Simulation summary

- V_Zn–H complex near the a-HfO2/a-InGaZn4O7 interface, 2.2 Å into the amorphous InGaZn4O7 from interface 1: HISS (remark: one site in one model; the passivant doesn't stay bonded at the defect; the defect moves or rebonds away from this site; includes a wider rearrangement of the stack; its depth differs with its charge; the same calculation in HSE06 missed its lab check) (+2/-1) charge transition level above the a-InGaZn4O7 VBM 1.79 eV
- near-interfacial O_i defect in an a-Al2O3/a-InGaZn4O7 stack, 0.6 Å into the amorphous InGaZn4O7 from interface 2, bonded to 1 In + 1 O + 1 Zn at charge 0, bonded to 1 Al + 2 In + 1 Zn at charge -2: HISS (remark: one site in one model; not converged with the cell's size; the same calculation in HSE06 missed its lab check) (0/-2) charge transition level above the a-InGaZn4O7 VBM 2.19 eV